Computed values

Task: estimate the MACE-MPA-0 (machine-learned potential) result for PtNi<sub>2</sub>CuRu<sub>4</sub> [P4mm].
Answer: elastic constant C44 156.3 GPa, Poisson's ratio (Hill average) 0.317, longitudinal speed of sound in a polycrystal 5.674 km/s, transverse speed of sound in a polycrystal 2.936 km/s and elastic Debye temperature 414.0 K

Task: estimate the DFT (PBEsol) result for Co<sub>2</sub>Ni [P-3m1].
Answer: volume 10.4 Å³ per atom